First-principles data

| crystal | space group | method | result |
|---|---|---|---|
| Lu6Si4O17 | P2/c | r2SCAN | average Bader volume of Lu 12.2 Å^3; average Bader volume of Si 2.8 Å^3; average Bader volume of O 15.2 Å^3 |
| orthorhombic Mg$_2$Ir$_2$B | No. 71 | r2SCAN | average Bader volume of Mg 5.8 Å^3; average Bader volume of Ir 26.2 Å^3; average Bader volume of B 8.3 Å^3 |
| monoclinic Y$_4$PdTe$_2$Se | No. 10 | r2SCAN+rVV10 | average Bader volume of Y 16.6 Å^3; average Bader volume of Pd 34.8 Å^3; average Bader volume of Te 40.0 Å^3; average Bader volume of Se 32.2 Å^3 |
| orthorhombic Y$_8$Rh$_3$Pt$_2$ | No. 65 | r2SCAN | average Bader volume of Y 17.6 Å^3; average Bader volume of Rh 32.6 Å^3; average Bader volume of Pt 40.9 Å^3 |
| cubic YCu$_3$Pt$_4$O$_{12}$ | No. 204 | r2SCAN+U | average Bader volume of Y 12.0 Å^3; average Bader volume of Cu 10.3 Å^3; average Bader volume of Pt 12.5 Å^3; average Bader volume of O 10.2 Å^3 |
| rhombohedral Ta$_4$MoSe$_9$S | No. 160 | r2SCAN+rVV10 | average Bader volume of Ta 13.6 Å^3; average Bader volume of Mo 14.4 Å^3; average Bader volume of Se 25.8 Å^3; average Bader volume of S 24.1 Å^3 |
| triclinic C$_2$S$_7$Cl$_6$ | No. 2 | r2SCAN+rVV10 | average Bader volume of C 6.4 Å^3; average Bader volume of S 25.8 Å^3; average Bader volume of Cl 28.9 Å^3 |
| CsRbTc2O8 | R-3m | r2SCAN | average Bader volume of Cs 36.8 Å^3; average Bader volume of Rb 24.9 Å^3; average Bader volume of Tc 11.2 Å^3; average Bader volume of O 19.1 Å^3 |
| orthorhombic SrCa$_2$Se$_3$ | No. 71 | r2SCAN+rVV10 | average Bader volume of Sr 18.6 Å^3; average Bader volume of Ca 14.1 Å^3; average Bader volume of Se 39.1 Å^3 |
| tetragonal Mg$_2$Ir$_2$In | No. 127 | r2SCAN | average Bader volume of Mg 6.1 Å^3; average Bader volume of Ir 29.3 Å^3; average Bader volume of In 20.6 Å^3 |
| monoclinic CaLaO$_2$I | No. 11 | r2SCAN+rVV10 | average Bader volume of Ca 13.5 Å^3; average Bader volume of La 21.4 Å^3; average Bader volume of O 16.6 Å^3; average Bader volume of I 51.7 Å^3 |
| orthorhombic LaPd$_2$In$_5$ | No. 71 | r2SCAN | average Bader volume of La 25.5 Å^3; average Bader volume of Pd 22.7 Å^3; average Bader volume of In 22.6 Å^3 |
| triclinic Ni$_4$Pt$_5$ | No. 1 | r2SCAN | average Bader volume of Ni 10.5 Å^3; average Bader volume of Pt 16.0 Å^3 |
| rhombohedral Na$_3$PaPu$_3$Te$_8$ | No. 166 | r2SCAN+rVV10 | average Bader volume of Na 10.1 Å^3; average Bader volume of Pa 23.3 Å^3; average Bader volume of Pu 23.3 Å^3; average Bader volume of Te 48.6 Å^3 |
| monoclinic Sb$_4$O$_5$F$_2$ | No. 14 | r2SCAN+rVV10 | average Bader volume of Sb 21.2 Å^3; average Bader volume of O 15.0 Å^3; average Bader volume of F 16.9 Å^3 |
| tetragonal Sr$_2$PtAgN | No. 123 | r2SCAN | average Bader volume of Sr 19.1 Å^3; average Bader volume of Pt 27.9 Å^3; average Bader volume of Ag 34.0 Å^3; average Bader volume of N 12.8 Å^3 |